compound, symmetry, method, enthalpy of formation [eV atom⁻¹], observed
tetragonal NiYC, "P42/mmc, tetragonal", r²SCAN, -0.47, -
Na5O2, R-3m, r²SCAN+rVV10, -1.08, -
LiThSb2, P4/nmm, r²SCAN+rVV10, -0.90, -
AgReO4, I41/a, r²SCAN, -1.41, formation enthalpy -176 kcal/mol (298 K)
monoclinic CdBiO2I, "P21/m, monoclinic", HSE06, -1.04, -
tetragonal Be4RhLaSi2, "P4/mmm, tetragonal", r²SCAN+rVV10, -0.26, -
orthorhombic BeCN2, "Fmm2, orthorhombic", r²SCAN, -0.47, -
cubic Ir2LiSb, "Fm-3m, cubic", r²SCAN, -0.26, -